First-principles data

| Compound | Symmetry | Theory | Remark | B/G | Longitudinal sound velocity [km s⁻¹] | Transverse elastic wave velocity v_t [km s⁻¹] | v_m [km s⁻¹] | T_Debye [K] | κ_ph,min [W/mK] |
|---|---|---|---|---|---|---|---|---|---|
| HfNb₃C₂As₂ | P3m1 | r2SCAN meta-GGA | metallic, and in good metals electrons carry most of the heat | 1.56 | 6.57 | 3.86 | 4.28 | 520 | 1.3 |
| strontium indium phosphide (Sr₃InP₃) | Cmce | r²SCAN+rVV10 | - | 2.33 | 4.45 | 2.33 | 2.60 | 254 | 0.55 |
| intermetallic Ba₄PdCu₃ | Pmm2 | r2SCAN meta-GGA | metallic, and in good metals electrons carry most of the heat | 1.95 | 2.36 | 1.30 | 1.45 | 135 | 0.27 |
| intermetallic La₂Au₂In | P4/mbm | r2SCAN meta-GGA | metallic, and in good metals electrons carry most of the heat | 2.93 | 3.29 | 1.59 | 1.79 | 178 | 0.40 |
| intermetallic Hf₄RuZn₃ | P4/mmm | r2SCAN meta-GGA | metallic, and in good metals electrons carry most of the heat | 2.19 | 4.36 | 2.32 | 2.60 | 298 | 0.75 |
| intermetallic Ti₈MoBi₂ | C2/m | r2SCAN meta-GGA | metallic, and in good metals electrons carry most of the heat | 2.10 | 4.72 | 2.55 | 2.84 | 319 | 0.78 |
| Co6GaAl5 | Cmmm | r2SCAN meta-GGA | metallic, and in good metals electrons carry most of the heat | 1.36 | 7.18 | 4.37 | 4.83 | 639 | 1.7 |
| yttrium nickel rhodium arsenide (Y₂Ni₃RhAs₄) | P4̄m2 | r2SCAN meta-GGA | metallic, and in good metals electrons carry most of the heat | 3.12 | 5.06 | 2.40 | 2.70 | 317 | 0.85 |